Computed values

Calculations on the gas-phase dissociative electron attachment e⁻ + BCl2(OSiMe3) → BCl(OSiMe3)⁻ (as loosely held pieces) + Cl with CCSD(T)//ωB97X-D3(BJ) (remark: not checked against measurements) yield a minimum energy thermochemically required for the reaction at 0 K of 3.80 eV.
Calculations on the gas-phase ion-pair formation e⁻ + Zr(NH2)(NMe2) → Zr(NH2)⁻ + NMe2⁺ (rearranged) + e⁻ with ωB97M-V//ωB97X-D3(BJ) (remark: not checked against measurements; a ground state's spin is unsure; spin-contaminated) yield a minimum energy thermochemically required for the reaction at 0 K of 9.04 eV.
Calculations on the gas-phase ion-pair formation e⁻ + Ni(OH)(dmamp) → Ni(OH)⁻ + dmamp⁺ (rearranged) + e⁻ (dmamp: 1-dimethylamino-2-methyl-2-propoxo) with r²SCAN-D4//ωB97X-D3(BJ) (remark: not checked against measurements; a ground state's spin is unsure) yield a minimum energy thermochemically required for the reaction at 0 K of 8.31 eV.
With B2GP-PLYP-D3(BJ)//ωB97X-D3(BJ), we obtain for the gas-phase dissociative ionization e⁻ + CoCp(PF3) → CoCp⁺ + PF3 + 2 e⁻ (remark: not checked against measurements) a minimum energy thermochemically required for the reaction at 0 K of 9.08 eV.
Calculations on the gas-phase ion-pair formation e⁻ + Ga(NHMe)3 → Ga(NHMe)2⁻ + NHMe⁺ (rearranged) + e⁻ with CCSD(T)//ωB97X-D3(BJ) (remark: not checked against measurements) yield a minimum energy thermochemically required for the reaction at 0 K of 7.98 eV.
Calculations on the gas-phase dissociative ionization e⁻ + VCpF → VCp + F⁺ + 2 e⁻ with r²SCAN-D4//ωB97X-D3(BJ) (remark: not checked against measurements) yield a minimum energy thermochemically required for the reaction at 0 K of 24.22 eV.
With r²SCAN-D4//ωB97X-D3(BJ), we obtain for the gas-phase ion-pair formation e⁻ + SeMe(tBu) → Se(tBu)⁻ + CH3⁺ + e⁻ (remark: not checked against measurements) a minimum energy thermochemically required for the reaction at 0 K of 10.76 eV.
With PBE0-D3(BJ)//ωB97X-D3(BJ), we obtain for the gas-phase ion-pair formation e⁻ + MoCl4(thf)2 → MoCl3(thf)2⁺ + Cl⁻ + e⁻ (thf: tetrahydrofuran) (remark: not checked against measurements) a minimum energy thermochemically required for the reaction at 0 K of 5.64 eV.